thermal ALD of Cu on Cu(111) from [Cu(Me-amd)]2, then H2O2, doses: 10 Pa for 2 s then 100 Pa for 10 s, with 5 s purges, Me-amd: N,N'-dimethylacetamidinate / a mean-field microkinetic model on r2SCAN+rVV10//rev-vdW-DF2 (worse than guessing on published processes) (remark: this model missed its lab check; the precursor already loosens a ligand as it lands; the model has no sink for the precursor's carbon, so any that stays limits growth; saturation is unsure, as dense layers rebuild the surface; unlimited, CVD-like growth from an endless supply of gas, with solid C favoured) / net growth per cycle of copper at a deposition temperature of 400 °C: 240000 atoms/nm²